β-trisilicon tetranitride, Mg dopant on a Si site, lowest formation energy configuration for each q; HSE06 (remark: not checked against measurements); E(2−/−) - E_VBM 1.40 eV; dε(-1/-2)/dP, referenced to the VBM 1 meV/GPa; ∂(E_CBM − ε(-1/-2))/∂P 13 meV/GPa
Si(100)-2×1 surface saturated with H–Si–Si–OH dimers, all oriented the same way within a row, Al atom (bonded to H and 2 C, and to O of the surface) of intact adsorbed AlHMe2, coverage 0.85 × 10¹⁴ cm⁻²; PBEsol ΔSCF on r2SCAN+rVV10 geometries (remark: not checked against measurements); core-level Al 2p3/2 binding-energy shift (relative to Al bonded to H and 2 C in gaseous AlHMe2) -2.74 eV